First-principles data

crystal  system  method  remark  longitudinal sound speed along c at open circuit [km/s]
wurtzite Zn₀.₆₇Mg₀.₃₃O containing 4.17 at.% beryllium relative to total cations  fully relaxed Zn₃₀Mg₁₆Be₂O₄₈ supercell, one special quasi-random structure  PBEsol  not checked against measurements  6.82